Simulation summary

Ba3TiSn2O9 (#164) was studied in SevenNet-l3i5 (machine-learned potential) (remark: without LO-TO splitting), where its highest zone-center phonon frequency equals 705 cm-1.

Na5ClBr4 (I4/mmm) was studied in PBEsol+D3, where its volume equals 24.7 Å³/atom.

Within GLLB-SC, double perovskite Cs2CuBiCl6 (Fm-3m) (at 8 GPa) is found to have a hole mass (harmonic mean over directions) of 0.390 m_e.

Within LDA, Ga2PAs (P3m1) (-0.8% uniaxial strain along [0001]) is found to have a volume of 20.7 Å³/atom.